Computed values

Formula	Case	Functional	Remark	Result
Ia-3 phase of In2O3 with selenium incorporated at 2.08% of its oxygen sites (9.5×10²⁰ dopants per cm³)	without spin-orbit coupling, periodic arrangement of neutral dopant atoms, undoped bulk r2SCAN cell dimensions	LAK on r²SCAN geometries	not checked against measurements	number of free carriers per dopant in the host's bands 0.00
hydroxylated bixbyite Y2O3(111), with 3.1 bridging OH per nm²	etch step HBr(g) → Br (on 1 Y) + H (on 1 O) (HBr splitting its H-Br bond, starting over Y and O), surface area of 1.94 nm² per cell	RPBE//r²SCAN+rVV10	not checked against measurements	reaction energy (from the separated reactants to the product) -1.73 eV
ZnO (zinc monoxide)	Cu-In pair (Cu_Zn–In_Zn), charge +1, spin 1/2, about C1 symmetry, nucleus: In with 4 O at 2.03 to 2.06 Å, part of the defect, 3.39 Å from the atom with the most spin	HSE	-	quadrupole coupling eQVzz/h of ¹¹⁵In -69.3 MHz; field-gradient asymmetry η 0.82; net spin on the atom (in its Voronoi cell) 0.000 electrons
Co_Mo–H_ad complex in free-standing monolayer 2H-MoS2	-	dielectric-dependent range-separated hybrid r²SCAN	-	most stable charge with Fermi level in mid gap 0.00 e; highest stable charge 1 e; lowest stable charge -1 e
reaction Rh(CH2CHCHCH2)(Cp)* + O* → Rh(CH2CHCHCH2)* + cyclo[CH(O)CHCHCHCH]* on Rh(211) precovered with 7.9 O per nm²	in-plane cell area 1.78 nm²	harmonic transition-state theory on rev-vdW-DF2	this method missed its lab check on clean surfaces' barriers; the layer rearranges into a higher form than its reference, and a lower one may exist; the surface itself rearranges; only an estimate, as no saddle converged; may be too fast, as any rise to the separated fragments isn't counted	log10 of the forward rate constant in s⁻¹ (200 °C, per site at unit coverages) -31.5; log10 of the forward rate constant in s⁻¹ (300 °C, per site at unit coverages) -23.7; log10 of the forward rate constant in s⁻¹ (400 °C, per site at unit coverages) -18.3
clean GaP(110) surface	reaction Be (adatom) + Ga (top layer) → Be (top layer) + Ga (adatom) (an adatom's exchange into the top layer), A = 1.25 nm² per surface cell	rev-vdW-DF2//r²SCAN+rVV10	not checked against measurements	reaction energy -1.36 eV
bare α-Al2O3(0001)	reaction SiCl4 → SiCl3* + Cl* (dissociative adsorption), in-plane supercell area of 1.37 nm²	r²SCAN+rVV10	-	zero-point correction to the activation barrier (from the adsorbed state) -0.02 eV; zero-point correction to the transition-state energy (relative to the separated reactants) -0.01 eV; zero-point correction to the adsorption energy before reaction 0.02 eV; zero-point correction to the reaction energy (from the separated reactants to the product) 0.01 eV
thermal ALD of Mo on Mo(111) using MoO2(acac)2 followed by N2H4	doses: 10 Pa for 2 s then 100 Pa for 10 s, with 5 s purges, acac: acetylacetonate	a mean-field microkinetic model on rev-vdW-DF2 (worse than guessing on published processes)	this model missed its lab check; the precursor already loosens a ligand as it lands; the model has no sink for the precursor's carbon, so any that stays limits growth; saturation is unsure, as dense layers rebuild the surface; no growth of Mo, with solid MoC favoured; that may be false, as this functional puts deposition too far uphill	net Mo growth per cycle (400 °C) 0.00 atoms/nm²